DFT results

- isolated slab with 4 metal-atom layers built from bulk ferroelectric Pca21 HfO₂ in the (011) orientation, without surface passivation, polar axis along [001]: PBEsol on r2SCAN+rVV10 geometries (remark: not checked against measurements; it may have no barrier to the lower form; only metastable) vacuum level at the polarization's positive face minus that at its negative face -0.62 eV